DFT results

At the ωB97X-D3(BJ) level, the vapor-phase ligand metathesis of ZnCl$_2$ with Si$_2$H$_6$ giving ZnHCl and SiH$_3$SiH$_2$Cl shows an activation entropy at 298 K and 1 bar (from separated reactants, singlet path) of -140.1 J/(mol K) and a zero-point contribution to the activation enthalpy (from separated reactants, singlet path) of 3.3 kJ/mol.

At the ωB97X-D3(BJ) level, the gas-phase oxygen transfer Ru(chd)(CO)2 + N2O → RuO(chd)(CO)2 + N2 (chd: 1,3-cyclohexadiene) shows an activation entropy at 298 K and 1 bar (from separated reactants, singlet path) of -140.3 J/(mol K) and a zero-point contribution to the activation enthalpy (from separated reactants, singlet path) of -7.1 kJ/mol.